Simulation summary

polar Pca2₁ phase of ZrO2 with 6.25 cat.% Mg and compensating vacancies on 3.12% of O sites, in-plane lattice fixed to the polar phase's (111) plane at +2% biaxial strain, most stable orientation of this phase, one Zr30Mg2O62 special quasirandom structure by HSE06 on r²SCAN+rVV10 geometries (remark: not checked against measurements; the best-oriented polar phase is strongly distorted) → energy relative to the monoclinic film -16.5 meV per formula unit
the aqueous cleavage of the Si-P bond of SiH2(OH)-PH2 (a cluster model of phosphorus-doped silicon) by water (helped by H3PO4), 3 further explicit waters, etchant at 1 mol/L, associative path by LC-ωPBE-D3(BJ)/SMD//B3LYP-D4 (remark: this method missed its lab check; the change with temperature is unreliable) → log10 of the Eyring rate per bond in s⁻¹ (80 °C, 1 mol/L of etchant) 1.6, log10 of the Eyring rate per bond in s⁻¹ (160 °C, 1 mol/L of etchant) 1.9
bare ruthenium (0001) substrate, band of the symmetric Ru-Si stretch of SiH bonded to three Ru (one mode per cell) at the reacting site after the step SiH3(NiPr2) → SiH3* + NiPr2*, 1.0 nm² per periodic cell by r²SCAN+rVV10 (remark: the product may have lower forms) → mean length of the stretching bonds 2.338 Å, Cartesian force constant between the bond's two atoms (along the bond) 7.9 eV/Å²
wurtzite AlN in P63mc, B on Al's site next to Ge on Al's site, charge 0, spin 1/2, about C1 symmetry, nucleus: Al with 4 N at 1.88 to 1.90 Å, 6.12 Å from the atom with the most spin by DD-PBE0 on HSE06 geometries (remark: this charge is never the stable one; rough, as it's sensitive to the k-mesh; the isotropic part lacks core polarization) → isotropic ²⁷Al hyperfine coupling a 38.1 MHz, axial ²⁷Al hyperfine coupling b (A∥ = a + 2b) 1.12 MHz
a-InGaZnO4 (6.9 OH/nm²), surface O atom (bonded to Ga and In, and to Ta of the adsorbate; 0.4 Å below the adsorbate-free surface's top heavy atom) beside the adsorbed product of the step O-Ta(NMe2)4* + H2O → O-Ta(NMe2)3(OH)* + HNMe2 (earlier: Ta(NMe2)5 binds at O-H and loses NMe2 as HNMe2), surface coverage 0.86 nm⁻² by HSE06 ΔSCF on r²SCAN+rVV10 geometries (remark: its lab check passed, but had no case like this; one small patch, and a learned potential made the glass; the surface is metastable, as it has a lower form; the product may have lower forms) → core-level O 1s binding energy (from the vacuum level of the adsorbate-free surface, calibrated to one measured line) 534.84 eV, core-level O 1s binding-energy shift (relative to the substrate's own line) 0.31 eV
Mo on Hf's site in a stack of monoclinic HfO2(010) between Mo(110) electrodes, 10.4 Å from the electrode's outer plane at interface 1, in the monoclinic HfO2, at a site bonded to 7 O, 9.4×10¹³ per cm² by LAK (remark: one site in one model; not checked against measurements) → formation energy at the electrode's Fermi level (against bcc Mo and hcp Hf) 5.21 eV
dimerized Si(100)-(2×1) with one terminal Si-H bond per dimer atom, etch step (*Si)2SiI2 + HI(g) → (*Si)SiI3 + *SiH (HI breaking the Si-Si back bond; once the site has reacted with 1 HI), A_cell = 1.18 nm² by r²SCAN+rVV10 → Si-I distance at the transition state (a bond that the reaction forms) 3.55 Å, Si-H distance at the transition state (a bond that the reaction forms) 1.80 Å, I-H distance at the transition state (a bond that the reaction breaks) 2.40 Å, Si-Si distance at the transition state (a bond that the reaction breaks) 2.91 Å, lower bound on the transition state's imaginary frequency 319 cm-1
pristine GaN(10-10), ordered monolayer of the amine C6H7N (R-NH2 → RNH2*, R = phenyl) by BEEF-vdW on rev-vdW-DF2 geometries (remark: not checked against measurements; a small difference, which magnifies errors; at one density or more, protons moved, so the layer isn't quite the equation's product) → reaction energy per added molecule (on going from 2.43 to 3.04 per nm², negative if favourable) -2.7 eV, reaction energy per added molecule (on going from 3.04 to 4.06 per nm², negative if favourable) -1.2 eV
CF adsorbed on Ir(100) by rev-vdW-DF2 (remark: this method missed its lab check) → formation energy (against CH4(g), HF(g) and H2(g)) 0.90 eV
an O vacancy with added H near the interface of orthorhombic Hf0.5Zr0.5O2(100) on amorphous SiO2, 0.7 Å into the orthorhombic Hf0.5Zr0.5O2 from interface 1 by r2SCAN (remark: one site in one model; the defect moves or rebonds away from this site; the passivant doesn't stay bonded at the defect; its depth differs with its charge; not checked against measurements) → binding energy (positive if bound) relative to a free H atom (charge +2 before and after) 0.64 eV
reaction Cu(P(CH3)3)(Cp)* → Cu(cyclo[CCHCHCHCH])(P(CH3)3)* + H* on Al-terminated θ-CuAl2(001) precovered with 3.3 (Cp) per nm², slab cell with a surface area of 1.83 nm² by r²SCAN+rVV10//rev-vdW-DF2 (remark: the same calculation in rev-vdW-DF2 missed its lab check on clean surfaces' barriers; the surface itself rearranges; the layer rearranges into a higher form than its reference, and a lower one may exist; the search may have missed a lower arrangement of the layer; it binds differently on the clean surface) → energy of the transition state less that on the clean surface, both relative to the gas 1.07 eV
sublimation 1/2 Al2(C9H14N2)2(Me)2(s) → AlC10H17N2(g) (C9H14N2 has SMILES CC(C)(C)[N-]Cc1ccc[n-]1), P21/c molecular crystal with 4 formula units in the primitive unit cell by rev-vdW-DF2 (remark: this method missed its lab check on differences between like compounds; this functional's sublimation energies depend on the pseudopotentials) → static sublimation energy (no vibrations) 192.7 kJ/mol, sublimation enthalpy at 298 K (estimated as the static energy minus 2RT) 187.7 kJ/mol
N(CH3)2-elimination step of adsorbed Mo((CH3)3CN)2(N(CH3)2)2 on Mo(110) at an Si areal density of 11.4 nm⁻², yielding Mo((CH3)3CN)2(N(CH3)2)* and N(CH3)2*, slab cell with a surface area of 1.75 nm² by rev-vdW-DF2 (remark: the surface itself rearranges) → Mo-N distance in the transition state (breaking bond) 3.24 Å, magnitude of the transition state's imaginary frequency (rigid slab) 164 cm-1, net Bader charge on the adsorbate in the transition state -1.98 e, zero-point correction to the forward barrier -0.06 eV
β-Si3N4(0001) surface terminated with 6.0 OH and 6.0 NH per nm², band of the bend of OH bonded to Si (mixed with the Si-O stretch of OH bonded to Si; the lower in wavenumber of 2 such; one mode per cell) at the reacting site after the step O-H* + HfCl4 → O-HfCl3* + HCl, 1.5 nm² per periodic cell by rev-vdW-DF2 (remark: such values missed their lab check in r2SCAN+rVV10; the product may have lower forms) → harmonic wavenumber 819 cm-1
tantalum disilicide in P6222, carbon trapped by the tantalum vacancy, C neighboring 4 Si, incl. Ta vacancy formation, μ_C from CH4 with H2 as product, μ_Ta from pure Ta by RPBE on rescaled r²SCAN geometries (remark: not checked against measurements) → solution energy (without zero-point energy) 6.79 eV, solution energy (with zero-point energy from r2SCAN) 6.25 eV
α-cristobalite SiO2(101) with 4.9 single silanols per nm², band of the bend of OH bonded to Si (mixed with the rock of CH3 bonded to Si; Si-O stretch of OH bonded to Si; 2 modes per cell) at the reacting site after the step O-H* + SiMe3(NMe2) → O-SiMe3* + HNMe2, 1.6 nm² cell by PBEsol (remark: not checked against measurements; the product may have lower forms) → infrared intensity (per cell, field normal to the surface) 210 km/mol
product complex of the gas-phase ligand exchange Ir(hfac)(CO)2 + BH3 → IrH(CO)2 + BH2OC(CF3)(CHC(CF3)(O)), singlet; hfac: hexafluoroacetylacetonate by PW6B95-D3(BJ)//ωB97X-D3(BJ) (remark: not checked against measurements) → enthalpy at 298 K relative to the separated reactants -80.8 kJ/mol
Ge(100)-(2×1), with one H on each dimer atom, reaction Ge-H* + AlCl3 → Ge-AlCl2* + HCl (ligand exchange on a hydrogen-ended surface), 1.28 nm² cell by r²SCAN+rVV10 (remark: other bonds change too) → length of the new Al-Ge bond in the product 2.42 Å
monoclinic zirconium oxide in P21/c, point defect Ga_Zr, charge +1, spin 1, about C1 symmetry, nucleus: O with 1 Ga at 1.98 Å and 3 Zr at 2.24 to 2.41 Å, 2.86 Å from the atom with the most spin by r²SCAN on HSE06 geometries (remark: a lower, rearranged state exists) → quadrupole coupling eQVzz/h of ¹⁷O -2.66 MHz, net spin on the atom (in its Voronoi cell) 0.064 electrons
nickel at the Σ3 (111)[1-10] symmetric tilt grain boundary in fcc aluminum, solute swapped for an Al atom 2.3 Å from the plane of the boundary, one per 0.83 nm² of boundary area by r2SCAN (remark: this method missed its lab check; may depend on the cell's size) → segregation energy from a substitutional site in bulk Al (negative if bound) 0.08 eV
gaseous WF2Cl4, name: tetrachlorodifluorotungsten by binary-encounter-Bethe (BEB) theory on G0W0 levels//ωB97X-D3(BJ) (remark: not checked against measurements) → electron-impact ionization rate coefficient (Maxwellian electrons, kT = 2 eV) 2.6e-16 m³/s, electron-impact ionization rate coefficient (Maxwellian electrons, kT = 3 eV) 2.7e-15 m³/s, electron-impact ionization rate coefficient (Maxwellian electrons, kT = 5 eV) 2.2e-14 m³/s, electron-impact ionization rate coefficient (Maxwellian electrons, kT = 10 eV) 1.3e-13 m³/s
MoCl5 + chlorinated monoclinic HfO2(-111) system with 2.3 terminal and 6.9 bridging Cl per nm², associative (non-dissociative) adsorption at 0.76 nm⁻² by rev-vdW-DF2//r²SCAN+rVV10 (remark: not checked against measurements) → adsorption energy (negative if bound) -0.48 eV
V2AlC in P63/mmc, Ti on Al's site by r2SCAN (remark: not checked against measurements) → solution energy (against bulk Ti and bulk Al) 0.51 eV
amorphous Ga2O3, Ga atom (neighbours O at 1.78, 1.79 and 1.94 Å; nearest metal Ga at 2.70 Å; 1.83 Å from the defect) with the most spin in its sphere at an O vacancy with one H 2.1 Å away (charge 0; as H on metal; the missing O was bonded to 3 Ga; the metals nearest to the vacant site are Ga at 1.1 Å, Ga at 1.8 Å, Ga at 3.0 Å, Ga at 3.5 Å and Ga at 3.7 Å) by LAK on r²SCAN geometries (remark: not checked against measurements; a learned potential made the glass; the isotropic part lacks core polarization; this form is never the stable one in HSE06) → isotropic ⁶⁹Ga hyperfine coupling 1002 MHz, principal ⁶⁹Ga hyperfine value (smallest in size) 935 MHz, principal ⁶⁹Ga hyperfine value (middle in size) 943 MHz, principal ⁶⁹Ga hyperfine value (largest in size) 1128 MHz